First-principles data

tetragonal CuNi3O4 (P4/nmm) was studied in r²SCAN, where its theoretical density equals 6.88 g/cm3, its ΔE vs. competing phases equals 51 meV atom⁻¹ and its cohesive energy per atom equals 4.67 eV per atom.